We ran r2SCAN meta-GGA on Pt4Pd5Rh (C2/m) and found that its shear modulus is 71.2 GPa, its elastic modulus is 192 GPa, its Poisson's ratio is 0.35, its volumetric mass density is 15.7 g/cm^3, its bulk modulus −V(∂P/∂V) is 215 GPa and its universal anisotropy index A^U is 0.85.

When In3PdNa3O8 (R-3m) is calculated with r2SCAN meta-GGA, the electron effective mass in the ab plane is 0.87 m_0 and the electron effective mass along the c axis is 1.5 m_0.